[DD-PBE0 on HSE06 geometries] m-ZrO2, Ti incorporated on the Zr sublattice complexed with F incorporated on the O sublattice, charge -1, spin 1, on the O site with 3 Zr at a mean 2.09 Å, about C1 symmetry, nucleus: Zr with 7 O at 2.09 to 2.27 Å, 3.28 Å from the atom with the most spin: spin density integrated over the atom's Voronoi cell = 0.036 electrons
[PBEsol on HSE06 geometries] zinc-blende SiC, Co incorporated on the Si sublattice, 3C polytype, charge 0, spin 1/2, about Cs symmetry, nucleus: Si with 4 C at 1.88 to 1.90 Å, 3.08 Å from the atom with the most spin, mean of 2 alike, the higher in isotropic coupling's size of 2 such (remark: another electronic state than HSE06's): spin density integrated over the atom's Voronoi cell = 0.005 electrons
[r2SCAN on HSE06 geometries] zinc-blende GaP (F-43m), Li on Ga's site, charge -1, spin 1/2, about C3v symmetry, nucleus: Ga with 4 P at 2.36 to 2.37 Å, 4.39 Å from the atom with the most spin, mean of 3 alike: spin density integrated over the atom's Voronoi cell = -0.001 electrons
[PBEsol on HSE06 geometries] monoclinic HfO2, La incorporated on the Hf sublattice complexed with C incorporated on the O sublattice, charge -2, spin 1/2, on the O site with 4 Hf at a mean 2.20 Å, about C1 symmetry, nucleus: Hf with 6 O at 2.09 to 2.26 Å and 1 C at 2.20 Å, 2.2 Å from the atom with the most spin: spin density integrated over the atom's Voronoi cell = 0.017 electrons
[hybrid DFT (HSE06)] diamond-cubic Ge (Fd-3m), Ga on Ge's site next to a vacancy of Ge, at the measured lattice, charge -2, spin 1/2, about Cs symmetry, nucleus: Ge with 3 Ge at 2.49 to 2.52 Å, with the most spin, mean of 2 alike (remark: probably depends on the cell's size; sensitive to the k-mesh): spin density integrated over the atom's Voronoi cell = 0.172 electrons, s contribution to the site's PAW-sphere spin magnetisation = 0.044 electrons, l = 1 component of the spin population in the atom's PAW sphere = 0.069 electrons
[hybrid DFT (HSE06)] α-quartz SiO2 (P3221), N on O's site next to interstitial Na, charge +1, spin 1/2, about C1 symmetry, nucleus: Si with 3 O at 1.59 to 1.63 Å and 1 N at 1.72 Å, 1.72 Å from the atom with the most spin: spin density integrated over the atom's Voronoi cell = 0.006 electrons, s contribution to the site's PAW-sphere spin magnetisation = -0.004 electrons, l = 1 component of the spin population in the atom's PAW sphere = -0.007 electrons, d-projected spin magnetization within the atom's PAW sphere = 0.006 electrons
[r2SCAN on HSE06 geometries] diamond cubic Si (Fd-3m), Te on Si's site next to a vacancy of Si, charge 0, spin 1, about C3v symmetry, nucleus: Si with 4 Si at 2.35 to 2.37 Å, 2.37 Å from the atom with the most spin, mean of 6 alike (remark: the ground state is unsure): spin density integrated over the atom's Voronoi cell = 0.044 electrons
[hybrid DFT (HSE06)] zincite (ZnO), Re incorporated on the Zn sublattice, charge +2, spin 3/2, about Cs symmetry, nucleus: Re with 5 O at 1.92 to 2.09 Å, part of the defect and with the most spin: spin density integrated over the atom's Voronoi cell = 2.245 electrons, s contribution to the site's PAW-sphere spin magnetisation = 0.039 electrons, l = 1 component of the spin population in the atom's PAW sphere = 0.041 electrons, d-projected spin magnetization within the atom's PAW sphere = 2.187 electrons
[PBEsol on HSE06 geometries] hexagonal La2O3, Cu incorporated on the La sublattice, charge +2, spin 1, about C1 symmetry, nucleus: La with 7 O at 2.29 to 2.70 Å, 2.69 Å from the atom with the most spin (remark: a lower, rearranged state exists): spin density integrated over the atom's Voronoi cell = 0.011 electrons
[DD-PBE0 on HSE06 geometries] alpha-Al2O3, Hf incorporated on the Al sublattice complexed with Cl incorporated on the O sublattice, charge +1, spin 1/2, about C1 symmetry, nucleus: Hf with 5 O at 2.00 to 2.22 Å and 1 Cl at 2.37 Å, part of the defect and with the most spin: spin density integrated over the atom's Voronoi cell = 0.639 electrons
[PBEsol on HSE06 geometries] cubic In2O3, Ga incorporated on the In sublattice complexed with Ga incorporated on the In sublattice, charge +1, spin 1/2, on the In site with 6 O at a mean 2.18 Å and the In site with 6 O at a mean 2.19 Å, about C1 symmetry, nucleus: In with 6 O at 2.13 to 2.27 Å, 4.78 Å from the atom with the most spin: spin density integrated over the atom's Voronoi cell = 0.002 electrons
[hybrid DFT (HSE06)] wurtzite GaN (P63mc), W at an interstitial site, charge +2, spin 1, about Cs symmetry, nucleus: W with 4 N at 1.96 to 2.54 Å and 1 Ga at 2.38 Å, part of the defect and with the most spin: spin density integrated over the atom's Voronoi cell = 1.478 electrons, s contribution to the site's PAW-sphere spin magnetisation = 0.217 electrons, l = 1 component of the spin population in the atom's PAW sphere = 0.001 electrons, d-projected spin magnetization within the atom's PAW sphere = 1.238 electrons
[DD-PBE0 on HSE06 geometries] wurtzite AlN (P63mc), C on N's site next to Ti on Al's site, charge +1, spin 1/2, about C3v symmetry, nucleus: Al with 4 N at 1.89 to 1.90 Å, 4.32 Å from the atom with the most spin, mean of 6 alike: spin density integrated over the atom's Voronoi cell = 0.002 electrons
[PBEsol on HSE06 geometries] rutile TiO2, Mn incorporated on the Ti sublattice, charge -1, spin 2, about D2h symmetry, nucleus: Mn with 6 O at 1.94 to 2.09 Å, part of the defect and with the most spin: spin density integrated over the atom's Voronoi cell = 3.435 electrons
[r2SCAN on HSE06 geometries] ZrSiO4 (I41/amd), La on Zr's site next to a vacancy of O, charge 0, spin 1/2, about Cs symmetry, nucleus: Si with 3 O at 1.61 to 1.62 Å, with the most spin (remark: this charge is never the stable one): spin density integrated over the atom's Voronoi cell = 0.543 electrons
[PBEsol on HSE06 geometries] cubic Y2O3, Cu incorporated on the Y sublattice, charge 0, spin 1, on the Y site with 6 O at a mean 2.28 Å, about S6 symmetry, nucleus: Cu with 6 O at 2.13 Å, part of the defect and with the most spin: spin density integrated over the atom's Voronoi cell = 0.850 electrons
[PBEsol on HSE06 geometries] HfZrO4 (Pc), W on Hf's site next to a vacancy of O, polar orthorhombic phase, Hf and Zr in alternate (001) planes, charge -1, spin 1/2, on the O site with 1 Hf and 2 Zr at a mean 2.11 Å, about C1 symmetry, nucleus: Hf with 7 O at 2.04 to 2.25 Å, 3.43 Å from the atom with the most spin (remark: this charge is never the stable one; the ground state is unsure): spin density integrated over the atom's Voronoi cell = 0.004 electrons
[DD-PBE0 on HSE06 geometries] HfSiO4 (I41/amd), Si on Hf's site next to a vacancy of Hf, charge -1, spin 1/2, about C1 symmetry, nucleus: Si with 4 O at 1.62 to 1.63 Å, 3.49 Å from the atom with the most spin: spin density integrated over the atom's Voronoi cell = 0.000 electrons
[DD-PBE0 on HSE06 geometries] sinoite (Si2N2O), P incorporated on the Si sublattice complexed with F incorporated on the O sublattice, charge -1, spin 1/2, about C1 symmetry, nucleus: Si with 1 O at 1.64 Å and 3 N at 1.66 to 1.76 Å, 3.42 Å from the atom with the most spin, mean of 2 alike (remark: this charge is never the stable one): spin density integrated over the atom's Voronoi cell = 0.018 electrons
[PBEsol on HSE06 geometries] beta-Si3N4 (P63/m), interstitial Ir, charge 0, spin 1/2, about C1 symmetry, nucleus: Ir with 3 N at 2.23 to 2.43 Å and 1 Si at 2.34 Å, part of the defect and with the most spin: spin density integrated over the atom's Voronoi cell = 0.731 electrons
[hybrid DFT (HSE06)] rutile SnO2 (P42/mnm), Nb incorporated on the Sn sublattice complexed with Al incorporated on the Sn sublattice, charge +1, spin 1/2, about Cs symmetry, nucleus: Nb with 6 O at 1.89 to 2.08 Å, part of the defect, 4.69 Å from the atom with the most spin: spin density integrated over the atom's Voronoi cell = 0.000 electrons
[r2SCAN on HSE06 geometries] cubic diamond (C), substitutional Li impurity, charge +1, spin 1, about C3v symmetry, nucleus: C with 3 C at 1.47 to 1.52 Å and 1 Li at 1.73 Å, with the most spin, mean of 3 alike (remark: may be spin-contaminated): spin density integrated over the atom's Voronoi cell = 0.490 electrons